- Cu₈In in I4/mmm, (110) slab, 11.0 Å film: rev-vdW-DF2 (remark: doubtful: it includes the strain energy of another functional's geometry) specific surface energy 1.77 J/m2
- ZnCr₂Se₄ in Fd3̄m: HSE06 computed E_g 1.07 eV [lab value: optical gap 1.28 eV (spinel, optical measurement)]
- Y₄P₃Se in I4/mmm, neutral interstitial phosphorus (Pᵢ), 32-atom cell: BLYP D(E) averaged from about 0.4 eV below to about 0.4 eV above E_F 0.261 states/eV per atom
- Sr₃Ca₄Zn in P4/mmm: r²SCAN ΔE_f -0.03 eV per atom
- YScInN₃ in P4/nmm, (100) slab, 9.9 Å film: PBEsol E_vac − E_VBM 3.84 eV
- LiPdH in P4/mmm, (110) surface, 3.9 Å film: r2SCAN+SOC computed E_g 0.00 eV
- Ga6Al2As7Sb in Cm: PBEsol direction-averaged hole mass m_h (harmonic mean) 0.117 m0
- CsRbPdH4 in P-4n2: mBEEF computed E_g 3.28 eV
- cristobalite-like GeSe2 in I-42d: GW (G0W0 from r2SCAN) computed width of the largest electronic gap close to E_F 2.616 eV, computed HOMO-LUMO energy gap ΔE_HL 2.616 eV [lab value: GeSe2 (amorphous, glass): optical gap 2.24 eV (approximate)]
- CoPtNi2Al4 in P4mm, (110) surface, 6.1 Å film: HSE06 D(E) averaged from about 0.2 eV below to about 0.2 eV above E_F 0.284 states/eV per atom, DOS spin polarization near E_F 8.40 %, largest local magnetic moment (spin contribution) 1.658 Bohr magnetons
- Ca2AgSi3 in Fmmm, As substituting for Si (site 2 of 2), 1 in 12: PBEsol D(E) averaged from about 0.4 eV below to about 0.4 eV above E_F 0.269 states/eV per atom
- Mg5Zn3O8 in Pm, neutral O vacancy (site 4 of 8), 32-atom cell, from the pure elements: HSE06 (remark: doubtful: it includes the strain energy of another functional's geometry) E_form 5.82 eV
- Ag3Cu3Al in R3m, In substituting for Ag (site 3 of 3), 1 in 12: r2SCAN+SOC D(E) averaged from about 0.4 eV below to about 0.4 eV above E_F 0.276 states/eV per atom
- BaPdAg₂Ga₄ in R3̄m, copper substitutional on palladium (Cu_Pd), 1 in 4: HISS D(E) averaged from about 0.4 eV below to about 0.4 eV above E_F 0.319 states/eV per atom
- Co₃Ni₈ in C2/m, (100) slab, 11.3 Å film: r²SCAN net magnetization 1.06 μB/atom
- LaCu₂F₆ in C2/m: HSE06 D(E) averaged from about 0.2 eV below to about 0.2 eV above E_F 0.172 states/eV per atom, DOS spin polarization near E_F -100 %, largest local magnetic moment (spin contribution) 0.444 Bohr magnetons
- In₆N₅As in P3m1, neutral indium vacancy (V_In) (site 2 of 6), 36-atom cell, from the pure elements: MS0 (remark: doubtful: it includes the strain energy of another functional's geometry) E_form -0.50 eV
- Ir₂CoZn in P4mm: PBEsol a-axis lattice constant 2.693 angstrom, length of lattice vector c 7.121 angstrom, mass per unit volume 16.36 g/cm^3, average nearest-neighbor distance ⟨d_NN⟩ 2.572 angstrom, shortest nearest-neighbor distance 2.535 angstrom
- Cd₅Zn₂S₄Se₃ in R3m, neutral selenium vacancy (V_Se) (site 1 of 3), 42-atom cell: HSE12 computed width of the largest electronic gap close to E_F 1.732 eV, computed HOMO-LUMO energy gap ΔE_HL 1.732 eV
- B2PSb in R3m, (11-20) surface, 5.2 Å film: LAK workfunction 5.34 eV
- CsRhSe₂ in P3̄m1, (112̄0) slab, 5.8 Å film: r2SCAN+D3(BJ)-ATM workfunction 3.14 eV
- ordered Ga₀.₅Al₀.₅P in R3̄m, (112̄0) slab, 5.8 Å film: r2SCAN+rVV10 specific surface energy 1.21 J/m2
- Li₂ZnSiSe₂Te₂ in C2: PBEsol a-axis lattice constant 13.35 angstrom, lattice parameter b 5.735 angstrom, length of lattice vector c 5.660 angstrom, mass per unit volume 4.346 g/cm^3, average nearest-neighbor distance ⟨d_NN⟩ 2.426 angstrom, β (conventional cell) 113.4 degrees
- MgHgZn₂S₄ in I4̄2m, phosphorus substitutional on sulfur (P_S), 1 in 16: MACE-MPA-0 (machine-learned potential) energy of substitution 1.61 eV